DFT results

compound; space group; case; method; remark; result
InGaZnO4 (amorphous, low density, 4.75 g/cm³); -; "Zn atom (bonded to 4 O; 3.94 Å from the defect) at an O vacancy holding one H (charge -1; as H on metal; the missing O was bonded to 2 In and 1 Ga; nearest metals Ga at 1.7 Å, In at 2.6 Å, Ga at 3.2 Å, Zn at 3.3 Å and In at 3.5 Å)"; r2SCAN; "such values missed their lab check; a learned potential made the glass; it may ionize in a larger cell; metals trap two of the electrons, and in HSE06 such forms are almost never as stable as charge +1"; "electric quadrupole interaction constant C_Q(⁶⁷Zn) 29.1 MHz; EFG asymmetry parameter η 0.55"
V_O with added N near the a-SiO2/a-InGaZnO4 interface (model 2); -; distance from interface 1 into the amorphous SiO2: 0.4 Å; HISS; "one site in one model; includes a wider rearrangement of the stack; not checked against measurements"; "reaction energy for defect passivation using N2 molecules as source or sink of atoms, Fermi level at the middle of the amorphous InGaZnO4 band gap (exothermic negative) 1.40 eV; passivation reaction energy with NH3 as source and 3/2 H2 as by-product, E_F at mid-gap of amorphous InGaZnO4 (negative if exothermic) 2.63 eV"
α-quartz SiO2; P3221; interstitial Pt, in its lowest form at each charge; r2SCAN; "the supercell may bias an open shell's anisotropy; not checked against measurements"; "sensitivity of the defect formation energy to biaxial tensile strain in the (001) plane, charge state +1, electron chemical potential at the VBM -77 meV/%; strain derivative of the defect formation energy for uniaxial stress along [100] (tensile strain positive), charge state +1, E_F at the VBM, minimum over defect orientations -47 meV/%; maximum strain derivative of the defect formation energy over orientations, uniaxial tension along [100], charge state +1, Fermi level at the VBM -8 meV/%"
Be-doped rock-salt MgO (4 Be replacing Mg in 16 formula units); -; one quasi-random cell, (001) film at +2% biaxial strain, space group P1, pseudocubic axes a ≤ b, single domain at 0 K and fixed strain; PBEsol; "the same calculation in r2SCAN+rVV10 missed its lab check; r2SCAN+rVV10 misses the rise in permittivity seen in real (Be,Mg)O films"; "lowest principal static dielectric constant 8.95; intermediate principal static dielectric constant 10.9; maximum principal static relative permittivity 12.5"